Calculated properties

Task: estimate the DFT (r2SCAN) result for monoclinic Ca3As2F in C2/c, No. 15.
Answer: F-site Vzz 2.08 ×10²¹ V/m² and (Vxx − Vyy)/Vzz at the F site 0.78

Task: estimate the DFT (r2SCAN) result for tetragonal Ba2NiPdN in P4/mmm, No. 123.
Answer: interband ε2 at 3 eV 8.6 and interband ε2 at 5 eV 3.9

Q: What does r2SCAN+rVV10 give for tetragonal LaTe2O5Br in I4/mmm, No. 139?
A: The hull distance is 0.0 meV atom⁻¹, the cohesive energy is 4.70 eV atom⁻¹, the crystal density is 6.69 g/cm^3 and the ΔHf (incl. SOC) is -1.917 eV atom⁻¹.

Task: estimate the r2SCAN+U shifted to the HSE06 gap result for BaYCo4O7 in Cmc21.
Answer: refractive index n (λ → ∞) 2.05, high-frequency relative permittivity 4.21, real part of the complex refractive index at 589 nm 2.24, Δn (long-wavelength limit) 0.047, birefringence at 589 nm 0.067 and direct-transition absorption onset at α = 1 × 10⁴ cm⁻¹ 2.19 eV